Task: estimate the r²SCAN+rVV10 result for the (110) surface of CsCl-type CsI (space group Pm-3m) (ending in CsI over CsI).
Answer: ESS − EV (filled surface states) 0.26 eV, onset of empty surface states below the bulk CB edge 0.11 eV and mean in-plane tensile surface stress 0.2 N/m

Task: estimate the DFT-r2SCAN result for a (10-11)-oriented hexagonal Sr₅V₃O₁₃ surface (space group P6₃/m) (top layer half a layer of O, then half a layer of Sr, O, half a layer of O and SrVO).
Answer: ESS − EV (filled surface states) 0.28 eV and mean in-plane tensile surface stress 0.0 N/m

Q: What does DFT-r2SCAN give for a (10-11)-oriented trigonal YF₃ surface (space group P-3c1) (top layer F, then half a layer of F, half a layer of F and Y)?
A: The ESS − EV (filled surface states) is 0.40 eV, the onset of empty surface states below the bulk CB edge is 0.33 eV and the mean in-plane tensile surface stress is 1.4 N/m.

Q: What does DFT-r2SCAN give for a (100)-oriented monoclinic Na₂ZnB₆O₁₁ surface (space group C2/c) (top layer half a layer of ZnO, then O)?
A: The ESS − EV (filled surface states) is 0.50 eV, the onset of empty surface states below the bulk CB edge is 0.20 eV and the mean in-plane tensile surface stress is 0.7 N/m.

Task: estimate the r²SCAN+U result for a (10-1)-oriented monoclinic Ca₂MnHfO₆ surface (space group P2₁/c) (top layer O, then O and O).
Answer: ESS − EV (filled surface states) 0.55 eV, onset of empty surface states below the bulk CB edge 0.51 eV and mean in-plane tensile surface stress 1.7 N/m

Q: What does DFT-r2SCAN give for a (10-11)-oriented rhombohedral In₂(CN₂)₃ surface (space group R-3c) (top layer CN₂, then InN)?
A: The ESS − EV (filled surface states) is 0.69 eV and the mean in-plane tensile surface stress is 0.7 N/m.

Q: What does r²SCAN+rVV10 give for a (10-11)-oriented hexagonal Cs₃Nb₂Br₉ surface (space group P6₃/mmc) (top layer Br, then Cs)?
A: The ESS − EV (filled surface states) is 0.25 eV, the onset of empty surface states below the bulk CB edge is 0.21 eV and the mean in-plane tensile surface stress is 0.0 N/m.

Task: estimate the DFT-r2SCAN result for the (100) surface of SrTi(PO4)2 (space group C2/m) (ending in O over O).
Answer: ESS − EV (filled surface states) 1.37 eV and mean in-plane tensile surface stress 0.8 N/m

Task: estimate the DFT-r2SCAN result for a (201)-oriented cubic YSc₃O₆ surface (space group Ia-3) (top layer O, then ScO, Sc and 4 O).
Answer: ESS − EV (filled surface states) 0.35 eV, onset of empty surface states below the bulk CB edge 0.54 eV and mean in-plane tensile surface stress -0.6 N/m

Task: estimate the DFT-r2SCAN result for a (100)-oriented tetragonal BaAgSF surface (space group P4/nmm) (top layer BaAgSF, then BaAgSF).
Answer: ESS − EV (filled surface states) 0.27 eV and mean in-plane tensile surface stress -0.3 N/m

Q: What does DFT-r2SCAN give for a (010)-oriented orthorhombic Rb₂Zn₃S₄ surface (space group Ibam) (top layer Zn, then 2 S)?
A: The ESS − EV (filled surface states) is 0.32 eV and the mean in-plane tensile surface stress is -0.2 N/m.

Task: estimate the r²SCAN+U result for the (112) surface of Ba3CrO5 (space group I4/mcm) (ending in half a plane of Ba over O).
Answer: ESS − EV (filled surface states) 0.10 eV and mean in-plane tensile surface stress 0.0 N/m

Task: estimate the DFT-r2SCAN result for a (010)-oriented alpha-Y₂Si₂O₇ surface (space group P-1) (top layer O (out of 3 O), then O, 2 O (out of 3 O) and Si).
Answer: ESS − EV (filled surface states) 0.36 eV, onset of empty surface states below the bulk CB edge 0.46 eV and mean in-plane tensile surface stress 1.8 N/m

Q: What does DFT-r2SCAN give for the (010) face of lithiowodginite (LiTa₃O₈) (top layer 2 O, then 2 O and Ta)?
A: The ESS − EV (filled surface states) is 0.14 eV and the mean in-plane tensile surface stress is 0.9 N/m.

Task: estimate the DFT-r2SCAN result for the (021) face of novgorodovaite (Ca₂(C₂O₄)Cl₂·2H₂O) (top layer O₂Cl, then C).
Answer: ESS − EV (filled surface states) 0.38 eV and mean in-plane tensile surface stress 0.4 N/m

Task: estimate the DFT-r2SCAN result for a (001)-oriented monoclinic BiMoO₄F surface (space group C2/m) (top layer O, then Mo).
Answer: ESS − EV (filled surface states) 0.21 eV and mean in-plane tensile surface stress 0.6 N/m